PBEsol on rescaled r²SCAN geometries predicts that cleavage fracture along a (100) sheet of F_i defects in molybdenum [No. 229] (F coverage 2.52 atoms nm⁻² or 1 per 4 primitive 1×1 cells, no net cell charge, cleavage through a 1.58 Å interlayer gap) (remark: not checked against measurements; may be of another magnetic state) has a change in the relaxed work of separation per F atom (its segregation energy from the crystal to the new surface, negative if it embrittles) of -5.97 eV, a relative change in the relaxed work of separation (from the pure crystal's) of -34.5 % and a relaxed work of separation (both faces together) of 4.64 J/m².